Calculated properties

With r²SCAN+rVV10, we obtain for La5Sb2AsN (P4/mmm, No. 123) a colour CIELAB (L*) of 64, a colour CIELAB (a*) of -2, a colour CIELAB (b*) of 0.00 and a colour CIELAB (C*) of 2.

With DFT-r2SCAN, we obtain for Nb2PdAu (P4/mmm, No. 123) a colour CIELAB (L*) of 81, a colour CIELAB (a*) of 4, a colour CIELAB (b*) of 10 and a colour CIELAB (C*) of 11.

With DFT-r2SCAN, we obtain for Y2Cu3Ga (Fmmm, No. 69) a colour CIELAB (L*) of 87, a colour CIELAB (a*) of -4, a colour CIELAB (b*) of 24 and a colour CIELAB (C*) of 25.

With DFT-r2SCAN, we obtain for Rh4Cu3Sb (I4/mmm, No. 139) a colour CIELAB (L*) of 80, a colour CIELAB (a*) of -1, a colour CIELAB (b*) of 3 and a colour CIELAB (C*) of 3.

With DFT-r2SCAN, we obtain for Sc5Cu4Zn (P4/mmm, No. 123) a colour CIELAB (L*) of 68, a colour CIELAB (a*) of 5, a colour CIELAB (b*) of 5 and a colour CIELAB (C*) of 7.

Calculations on Nd2Cu2Cd (Cmmm, No. 65) with DFT-r2SCAN yield a colour CIELAB (L*) of 78, a colour CIELAB (a*) of 2, a colour CIELAB (b*) of 10 and a colour CIELAB (C*) of 11.

With DFT-r2SCAN, we obtain for TiTaSnC (P-6m2, No. 187) a colour CIELAB (L*) of 73, a colour CIELAB (a*) of 3, a colour CIELAB (b*) of -3 and a colour CIELAB (C*) of 4.

Calculations on SrBi5 (Cmmm) with r²SCAN+rVV10 yield a colour CIELAB (L*) of 88, a colour CIELAB (a*) of -1, a colour CIELAB (b*) of 0.00 and a colour CIELAB (C*) of 1.

With DFT-r2SCAN, we obtain for KMnTc2O8 (P-3m1, No. 164) a colour CIELAB (L*) of 42, a colour CIELAB (a*) of 10, a colour CIELAB (b*) of -15 and a colour CIELAB (C*) of 18.

Calculations on Ba2Pd4BiAs3 (P-4m2) with DFT-r2SCAN yield a colour CIELAB (L*) of 70, a colour CIELAB (a*) of 13, a colour CIELAB (b*) of 22 and a colour CIELAB (C*) of 25.

With DFT-r2SCAN, we obtain for SrCo2Si (R-3m, No. 166) a colour CIELAB (L*) of 75, a colour CIELAB (a*) of 2, a colour CIELAB (b*) of 3 and a colour CIELAB (C*) of 3.

Calculations on LaPd3PtB (P6/mmm, No. 191) with DFT-r2SCAN yield a colour CIELAB (L*) of 79, a colour CIELAB (a*) of 1, a colour CIELAB (b*) of 2 and a colour CIELAB (C*) of 2.

With DFT-r2SCAN, we obtain for Ni6AgAl (P4/mmm, No. 123) a colour CIELAB (L*) of 85, a colour CIELAB (a*) of -1, a colour CIELAB (b*) of 4 and a colour CIELAB (C*) of 4.

Calculations on AuBi2As (R-3m, No. 166) with r²SCAN+rVV10 yield a colour CIELAB (L*) of 95, a colour CIELAB (a*) of 0.00, a colour CIELAB (b*) of 0.00 and a colour CIELAB (C*) of 0.00.

With DFT-r2SCAN, we obtain for Ag6Zn12Al (R-3) a colour CIELAB (L*) of 90, a colour CIELAB (a*) of 0.00, a colour CIELAB (b*) of 1 and a colour CIELAB (C*) of 1.

With DFT-r2SCAN, we obtain for HfP (R3m, No. 160) a colour CIELAB (L*) of 76, a colour CIELAB (a*) of -2, a colour CIELAB (b*) of 8 and a colour CIELAB (C*) of 8.

With DFT-r2SCAN, we obtain for SrRh2Si (P63/mmc, No. 194) a colour CIELAB (L*) of 81, a colour CIELAB (a*) of -2, a colour CIELAB (b*) of 8 and a colour CIELAB (C*) of 9.

With DFT-r2SCAN, we obtain for Pd8In2Al (Immm, No. 71) a colour CIELAB (L*) of 82, a colour CIELAB (a*) of 1, a colour CIELAB (b*) of 5 and a colour CIELAB (C*) of 5.

With DFT-r2SCAN, we obtain for Ti2PtCu (I4/mmm, No. 139) a colour CIELAB (L*) of 77, a colour CIELAB (a*) of 4, a colour CIELAB (b*) of 4 and a colour CIELAB (C*) of 6.

Calculations on Y2Pd3CuGe4 (P-4m2, No. 115) with DFT-r2SCAN yield a colour CIELAB (L*) of 74, a colour CIELAB (a*) of 8, a colour CIELAB (b*) of 6 and a colour CIELAB (C*) of 10.

Calculations on Sc2IrZn (P4/mmm, No. 123) with DFT-r2SCAN yield a colour CIELAB (L*) of 74, a colour CIELAB (a*) of 1, a colour CIELAB (b*) of 0.00 and a colour CIELAB (C*) of 1.

With r²SCAN+rVV10, we obtain for PdSeS (P3m1, No. 156) a colour CIELAB (L*) of 85, a colour CIELAB (a*) of -3, a colour CIELAB (b*) of -1 and a colour CIELAB (C*) of 3.

Calculations on GeV4Se4S4 (F-43m) with DFT-r2SCAN yield a colour CIELAB (L*) of 61, a colour CIELAB (a*) of -2, a colour CIELAB (b*) of -7 and a colour CIELAB (C*) of 8.

With r²SCAN+rVV10, we obtain for Sr2NiGa (R3m, No. 160) a colour CIELAB (L*) of 82, a colour CIELAB (a*) of -3, a colour CIELAB (b*) of 6 and a colour CIELAB (C*) of 7.